{"formula": "metal-ferroelectric-metal stack of (001)-oriented P4mm PbZr₀.₅Ti₀.₅O₃ and V(001) electrodes at zero bias", "case": "17 cation planes thick, ending in PbO, ordered alloy, bcc V strained to fit the film, single domain, planes counted from the interface that the polarization points away from", "xc": "r2SCAN+rVV10", "remark": "not checked against measurements; the electrode is strained by up to 5.3%; an interface reacted", "cation ⟨q_Bader⟩ in cation layer 13 [e]": 1.40, "cation ⟨q_Bader⟩ in cation layer 14 [e]": 2.46, "cation ⟨q_Bader⟩ in cation layer 15 [e]": 1.39, "cation ⟨q_Bader⟩ in cation layer 16 [e]": 2.45, "cation ⟨q_Bader⟩ in cation layer 17 [e]": 0.52}
{"formula": "metal-ferroelectric-metal stack of (001)-oriented P4mm PbTiO₃ and Cu(001) electrodes at zero bias", "case": "16 cation planes thick, ending in TiO2 below and PbO above, fcc Cu strained to fit the film, abrupt single-domain model, polarized toward the top interface, reached by spontaneous reversal from the opposite polarity, planes counted from the interface that the polarization points away from", "xc": "r2SCAN+rVV10", "remark": "not checked against measurements; the electrode is strained by up to 8.7%", "cation ⟨q_Bader⟩ in cation layer 13 [e]": 2.30, "cation ⟨q_Bader⟩ in cation layer 14 [e]": 1.43, "cation ⟨q_Bader⟩ in cation layer 15 [e]": 2.30, "cation ⟨q_Bader⟩ in cation layer 16 [e]": 1.04}
{"formula": "(001)-oriented ferroelectric PbZr₀.₅Ti₀.₅O₃ film (P4mm) sandwiched between short-circuited nickel-terminated NiAl(001) electrodes", "case": "16 cation planes thick, ending in (Zr,Ti)O2 below and PbO above, ordered alloy, CsCl-type NiAl strained to fit the film, abrupt single-domain model, polarized toward the top interface, planes counted from the interface that the polarization points away from", "xc": "r2SCAN+rVV10", "remark": "not checked against measurements", "cation ⟨q_Bader⟩ in cation layer 13 [e]": 2.46, "cation ⟨q_Bader⟩ in cation layer 14 [e]": 1.40, "cation ⟨q_Bader⟩ in cation layer 15 [e]": 2.46, "cation ⟨q_Bader⟩ in cation layer 16 [e]": 0.92}